First-principles data

the aqueous-phase association [SbF(OH)2(H2O)] + HF ⇌ [SbF2(OH)(H2O)2] was studied in r2SCAN-D4/SMD//B3LYP-D4 with 12 explicit outer waters (remark: not checked against measurements, and ωB97M-V/SMD's mean absolute error on binding constants is 1.8 log units; a structure keeps a stray imaginary mode), where its common logarithm of the reaction equilibrium constant at 25 °C equals 2.2.
the substitution step from [Zr(OH)4(H2O)2] + C2H2O4 to [Zr(C2O4)(OH)2(H2O)3] + H2O in water (ligand, in any protonation state: oxalate) was studied in ωB97M-V/SMD//B3LYP-D4 with no outer waters (remark: not checked against measurements, and ωB97M-V/SMD's mean absolute error on binding constants is 8.1 log units), where its common logarithm of the reaction equilibrium constant at 25 °C equals 15.1 and its standard Gibbs free energy change for the reaction at 25 °C equals -86.4 kJ/mol.
the substitution step from [NbOF(OH)2(H2O)2] + HF to [NbOF2(OH)(H2O)2] + H2O in water was studied in ωB97M-V/SMD//B3LYP-D4 with 12 explicit outer waters plus a DLPNO-CCSD(T) correction found without them (remark: not checked against measurements, and ωB97M-V/SMD's mean absolute error on binding constants is 1.8 log units), where its common logarithm of the reaction equilibrium constant at 25 °C equals 4.6.
Within ωB97M-V/C-PCM//B3LYP-D4 with no outer waters and a literature proton hydration energy, the aqueous equilibrium [Hf(OH)2(H2O)6]²⁺ + NO3⁻ + H⁺ ⇌ [Hf(NO3)(OH)(H2O)5]²⁺ + 2 H2O (ligand, in any protonation state: nitrate) (remark: not checked against measurements, and ωB97M-V/SMD's mean absolute error on binding constants is 8.1 log units) is found to have a common logarithm of the reaction equilibrium constant at 25 °C of -0.4.
the aqueous equilibrium [TeO(OH)5]⁻ + C6H6O2 ⇌ [TeO(C6H4O2)(OH)3]⁻ + 2 H2O (ligand, in any protonation state: catecholate) was studied in PBE0-D3(BJ)/SMD//B3LYP-D4 with no outer waters (remark: not checked against measurements, and ωB97M-V/SMD's mean absolute error on binding constants is 8.1 log units), where its common logarithm of the reaction equilibrium constant at 25 °C equals 5.5.
the reaction [HfF4(OH)2]²⁻ + HF ⇌ [HfF5(OH)]²⁻ + H2O in aqueous solution was studied in DLPNO-CCSD(T)/CBS//B3LYP-D4 plus ωB97M-V/SMD solvation with no outer waters (remark: not checked against measurements, and ωB97M-V/SMD's mean absolute error on binding constants is 8.1 log units), where its common logarithm of the reaction equilibrium constant at 25 °C equals 11.7.
Within ωB97M-V/SMD//B3LYP-D4 with 12 explicit outer waters, the aqueous equilibrium [ReO3(OH)(H2O)] + Cl⁻ + H⁺ ⇌ [ReO3Cl(H2O)2] (remark: not checked against measurements, and ωB97M-V/SMD's mean absolute error on binding constants is 1.8 log units; a species may have a lower form) is found to have a common logarithm of the reaction equilibrium constant at 25 °C of -3.0 and a standard Gibbs free energy change for the reaction at 25 °C of 16.9 kJ/mol.
Within ωB97M-V/SMD//B3LYP-D4 with 12 explicit outer waters, [MoO4]²⁻(aq) + C3H4O4(aq) ⇌ [MoO3(C3H2O4)(H2O)]²⁻(aq) (ligand, in any protonation state: malonate) (remark: not checked against measurements, and ωB97M-V/SMD's mean absolute error on binding constants is 1.8 log units) is found to have a common logarithm of the reaction equilibrium constant at 25 °C of 6.0 and a standard Gibbs free energy change for the reaction at 25 °C of -34.4 kJ/mol.
Within LC-ωPBE-D3(BJ)/SMD//B3LYP-D4 with no outer waters and a literature proton hydration energy, the reaction of [PtCl(OH)5]²⁻ with Cl⁻ and H⁺ in water to give [PtCl2(OH)4]²⁻ and H2O (remark: not checked against measurements, and ωB97M-V/SMD's mean absolute error on binding constants is 8.1 log units) is found to have a common logarithm of the reaction equilibrium constant at 25 °C of 16.4.
Within PBE0-D3(BJ)/SMD//B3LYP-D4 with no outer waters, the binding of neutral C2H2O4 to [TaO(OH)3(H2O)2] in water yielding [Ta(C2O4)(OH)3(H2O)] and 2 H2O (ligand, in any protonation state: oxalate) (remark: not checked against measurements, and ωB97M-V/SMD's mean absolute error on binding constants is 8.1 log units) is found to have a common logarithm of the reaction equilibrium constant at 25 °C of 13.6.
Within PBE0-D3(BJ)/SMD//B3LYP-D4 with 12 explicit outer waters, the reaction [MoO3F(OH)(H2O)]²⁻ + HF ⇌ [MoO3F2(H2O)]²⁻ + H2O in aqueous solution (remark: not checked against measurements, and ωB97M-V/SMD's mean absolute error on binding constants is 1.8 log units) is found to have a common logarithm of the reaction equilibrium constant at 25 °C of 6.3.
the substitution step from [Ge(H3SiO4)(OH)3] + H4SiO4 to [Ge(H3SiO4)2(OH)2] + H2O in water (ligand, in any protonation state: silicate) was studied in r2SCAN-D4/SMD//B3LYP-D4 with 12 explicit outer waters (remark: not checked against measurements, and ωB97M-V/SMD's mean absolute error on binding constants is 1.8 log units), where its common logarithm of the reaction equilibrium constant at 25 °C equals -2.8.
Within LC-ωPBE-D3(BJ)/SMD//B3LYP-D4 with no outer waters and a literature proton hydration energy, the reaction of [Sb(OH)6]⁻ with Cl⁻ and H⁺ in water to give [SbCl(OH)5]⁻ and H2O (remark: not checked against measurements, and ωB97M-V/SMD's mean absolute error on binding constants is 8.1 log units) is found to have a common logarithm of the reaction equilibrium constant at 25 °C of 10.3.
the reaction of [Ti(OH)4(H2O)2] with H⁺ and Cl⁻ in water to give [TiCl(OH)3(H2O)2] and H2O was studied in LC-ωPBE-D3(BJ)/SMD//B3LYP-D4 with no outer waters and a literature proton hydration energy (remark: not checked against measurements, and ωB97M-V/SMD's mean absolute error on binding constants is 8.1 log units), where its common logarithm of the reaction equilibrium constant at 25 °C equals 11.8.
Within ωB97M-V/SMD//B3LYP-D4 with 12 explicit outer waters plus a DLPNO-CCSD(T) correction found without them, the binding of neutral C3H4O4 to [Ti(OH)4(H2O)2] in water yielding [TiO(C3H2O4)(H2O)3] and 2 H2O (ligand, in any protonation state: malonate) (remark: not checked against measurements, and ωB97M-V/SMD's mean absolute error on binding constants is 1.8 log units) is found to have a common logarithm of the reaction equilibrium constant at 25 °C of 18.4.
the aqueous equilibrium [NbOCl(OH)3(H2O)]⁻ + Cl⁻ + H⁺ ⇌ [NbOCl2(OH)2(H2O)]⁻ + H2O was studied in ωB97M-V/SMD//B3LYP-D4 with no outer waters and a literature proton hydration energy (remark: not checked against measurements, and ωB97M-V/SMD's mean absolute error on binding constants is 8.1 log units), where its common logarithm of the reaction equilibrium constant at 25 °C equals 6.3 and its standard Gibbs free energy change for the reaction at 25 °C equals -36.0 kJ/mol.
the aqueous equilibrium [Hf(OH)4(H2O)2] + CH4N2O ⇌ [Hf(CH4N2O)(OH)4(H2O)] + H2O (ligand, in any protonation state: urea) was studied in PBE0-D3(BJ)/SMD//B3LYP-D4 with no outer waters (remark: not checked against measurements, and ωB97M-V/SMD's mean absolute error on binding constants is 8.1 log units), where its common logarithm of the reaction equilibrium constant at 25 °C equals 1.8.
the solution-phase exchange [TaO(OH)4(H2O)]⁻ + H3PO4 ⇄ [Ta(HPO4)(OH)4(H2O)]⁻ + H2O (solvent: water) (ligand, in any protonation state: phosphate) was studied in PBE0-D3(BJ)/SMD//B3LYP-D4 with no outer waters (remark: not checked against measurements, and ωB97M-V/SMD's mean absolute error on binding constants is 8.1 log units), where its common logarithm of the reaction equilibrium constant at 25 °C equals 13.6.
the substitution step from [MoO2(H3SiO4)(OH)(H2O)2] + H4SiO4 to [MoO2(H3SiO4)2(H2O)2] + H2O in water (ligand, in any protonation state: silicate) was studied in r2SCAN-D4/SMD//B3LYP-D4 with no outer waters (remark: not checked against measurements, and ωB97M-V/SMD's mean absolute error on binding constants is 8.1 log units), where its common logarithm of the reaction equilibrium constant at 25 °C equals -0.6.
Within PBE0-D3(BJ)/SMD//B3LYP-D4 with 12 explicit outer waters, the aqueous equilibrium [MoO(OH)3(H2O)] + NH3 ⇌ [MoO(NH3)(OH)3(H2O)] (remark: not checked against measurements, and ωB97M-V/SMD's mean absolute error on binding constants is 1.8 log units) is found to have a common logarithm of the reaction equilibrium constant at 25 °C of 2.5.
the substitution step from [SiF3(OH)(H2O)2] + HF to [SiF4(H2O)2] + H2O in water was studied in ωB97M-V/SMD//B3LYP-D4 with 12 explicit outer waters (remark: not checked against measurements, and ωB97M-V/SMD's mean absolute error on binding constants is 1.8 log units), where its common logarithm of the reaction equilibrium constant at 25 °C equals 5.5 and its standard Gibbs free energy change for the reaction at 25 °C equals -31.2 kJ/mol.
the substitution step from [Zr(OH)4(H2O)2] + H4SiO4 to [Zr(H3SiO4)(OH)3(H2O)2] + H2O in water (ligand, in any protonation state: silicate) was studied in ωB97M-V/SMD//B3LYP-D4 with 12 explicit outer waters plus a DLPNO-CCSD(T) correction found without them (remark: not checked against measurements, and ωB97M-V/SMD's mean absolute error on binding constants is 1.8 log units), where its common logarithm of the reaction equilibrium constant at 25 °C equals 5.2.
the binding of neutral C4H6O6 to [WO2(OH)2(H2O)2] in water yielding [WO(C4H4O6)(OH)2(H2O)] and 2 H2O (ligand, in any protonation state: L-tartrate) was studied in PBE0-D3(BJ)/SMD//B3LYP-D4 with 12 explicit outer waters (remark: not checked against measurements, and ωB97M-V/SMD's mean absolute error on binding constants is 1.8 log units), where its common logarithm of the reaction equilibrium constant at 25 °C equals 4.0.
Within r2SCAN-D4/SMD//B3LYP-D4 with no outer waters, the reaction [SiO2(OH)2]²⁻ + C2H6O2 ⇌ [SiO2(C2H5O2)(OH)]²⁻ + H2O in aqueous solution (ligand, in any protonation state: ethylene glycol) (remark: not checked against measurements, and ωB97M-V/SMD's mean absolute error on binding constants is 8.1 log units) is found to have a common logarithm of the reaction equilibrium constant at 25 °C of 2.7.
Within DLPNO-CCSD(T)/CBS//B3LYP-D4 plus ωB97M-V/SMD solvation with no outer waters, the reaction [MoOF5(OH)]²⁻ + HF ⇌ [MoOF6]²⁻ + H2O in aqueous solution (remark: not checked against measurements, and ωB97M-V/SMD's mean absolute error on binding constants is 8.1 log units) is found to have a common logarithm of the reaction equilibrium constant at 25 °C of 5.6.
the solution-phase exchange [CrO3(OH)]⁻ + HF ⇄ [CrO3F]⁻ + H2O (solvent: water) was studied in ωB97M-V/SMD//B3LYP-D4 with 12 explicit outer waters plus a DLPNO-CCSD(T) correction found without them (remark: not checked against measurements, and ωB97M-V/SMD's mean absolute error on binding constants is 1.8 log units; a large T1 diagnostic), where its common logarithm of the reaction equilibrium constant at 25 °C equals 0.9.
Within DLPNO-CCSD(T)/CBS//B3LYP-D4 plus ωB97M-V/SMD solvation with no outer waters, the binding of neutral C2H5NO2 to [NbO(OH)3(H2O)2] in water yielding [NbO(C2H4NO2)(OH)2(H2O)] and 2 H2O (ligand, in any protonation state: glycinate) (remark: not checked against measurements, and ωB97M-V/SMD's mean absolute error on binding constants is 8.1 log units) is found to have a common logarithm of the reaction equilibrium constant at 25 °C of 7.7.
Within DLPNO-CCSD(T)/CBS//B3LYP-D4 plus ωB97M-V/SMD solvation with no outer waters, the substitution step from [TaF2(OH)3(H2O)] + HF to [TaF3(OH)2(H2O)] + H2O in water (remark: not checked against measurements, and ωB97M-V/SMD's mean absolute error on binding constants is 8.1 log units) is found to have a common logarithm of the reaction equilibrium constant at 25 °C of 5.7.
Within r2SCAN-D4/SMD//B3LYP-D4 with no outer waters and a literature proton hydration energy, the reaction of [TaOCl(OH)3(H2O)]⁻ with Cl⁻ and H⁺ in water to give [TaCl2(OH)4]⁻ and H2O (remark: not checked against measurements, and ωB97M-V/SMD's mean absolute error on binding constants is 8.1 log units) is found to have a common logarithm of the reaction equilibrium constant at 25 °C of 8.8.
the aqueous-phase association [SiF3(OH)(H2O)] + HF ⇌ [SiF4(H2O)2] was studied in ωB97M-V/C-PCM//B3LYP-D4 with no outer waters (remark: not checked against measurements, and ωB97M-V/SMD's mean absolute error on binding constants is 8.1 log units), where its common logarithm of the reaction equilibrium constant at 25 °C equals 3.8.
Within r2SCAN-D4/SMD//B3LYP-D4 with no outer waters, the aqueous equilibrium [MoO3(OH)]⁻ + HF ⇌ [MoO3F(H2O)]⁻ (remark: not checked against measurements, and ωB97M-V/SMD's mean absolute error on binding constants is 8.1 log units) is found to have a common logarithm of the reaction equilibrium constant at 25 °C of 4.0.
Within LC-ωPBE-D3(BJ)/SMD//B3LYP-D4 with no outer waters, the binding of neutral C6H6O2 to [Ti(C6H4O2)(OH)2(H2O)2] in water yielding [Ti(C6H4O2)2(H2O)2] and 2 H2O (ligand, in any protonation state: catecholate) (remark: not checked against measurements, and ωB97M-V/SMD's mean absolute error on binding constants is 8.1 log units) is found to have a common logarithm of the reaction equilibrium constant at 25 °C of 2.1.